Within optB88-vdW//rev-vdW-DF2, Ru(CO)5 adsorbed on Ru(0001) already carrying 7.5 H adatoms per square nanometre (lateral cell area: 1.59 nm²) (remark: the same calculation in rev-vdW-DF2 missed its lab check on clean surfaces; a ligand is bound by another atom than usual; it may split as it lands) is found to have an energy of adsorption (negative = exothermic) of -4.12 eV.

Within r²SCAN+rVV10//rev-vdW-DF2, surface-bound CH3C(CH2)OH on aluminum-terminated NiAl(100) (remark: the same calculation in rev-vdW-DF2 missed its lab check) is found to have an energy of adsorption (negative = exothermic) of -2.52 eV and a formation energy referenced to gas-phase CH4, H2O and H2 of 1.20 eV.

N2H4* on NH-precovered Mo(321), 12.6 NH nm⁻² (lateral cell area: 1.11 nm²) was studied in rev-vdW-DF2 (remark: this method missed its lab check on clean surfaces), where its energy of adsorption (negative = exothermic) equals -1.12 eV and its ΔΔE_ads vs. clean surface (positive = weaker binding) equals 0.76 eV.

ZrCp(NMe2)3 adsorbed on GaN(0001), with NH2 on three in four of the top Ga atoms and NH3 on the rest (not dissociated, surface concentration 0.95E14 cm-2) was studied in ωB97M-V//r²SCAN+rVV10 (remark: not checked against measurements; the slab has an unscreened polarization field), where its adsorption energy, defined as E(adsorbate/surface) − E(surface) − E(free adsorbate) equals -0.90 eV.

SiCl4 adsorbed on Si-terminated tetragonal MoSi2(112) precovered with 3.6 (Cp) per nm² (lateral cell area: 1.65 nm²) was studied in optB88-vdW//rev-vdW-DF2 (remark: the same calculation in rev-vdW-DF2 missed its lab check on clean surfaces; the search may have missed a lower arrangement of the layer), where its energy of adsorption (negative = exothermic) equals -0.52 eV.